{"compound": "SnGe3Se3Te", "space_group": "R3m", "method": "r²SCAN", "hole eff. mass (directional harmonic avg.) [m₀]": 0.369}
{"compound": "Zr3PdPt3As4", "space_group": "Cm", "method": "r²SCAN", "hole eff. mass (directional harmonic avg.) [m₀]": 0.321, "alloy formation enthalpy from the I-42m parent compounds Zr3Pt4As4 and Zr3Pd4As4 [meV per atom]": -0.397}
{"compound": "CuCdHgAlS4", "space_group": "No. 82", "method": "r²SCAN", "hole eff. mass (directional harmonic avg.) [m₀]": 0.487, "shear modulus (VRH average) [GPa]": 24.67, "Young's modulus (Voigt–Reuss–Hill average) [GPa]": 66.41, "elastic constant C11 [GPa]": 93.18, "elastic constant C12 [GPa]": 62.38, "elastic constant C13 [GPa]": 61.80}
{"compound": "Cd2Zn2S3Se", "space_group": "Cm", "method": "vdW-DF-cx", "hole eff. mass (directional harmonic avg.) [m₀]": 0.354}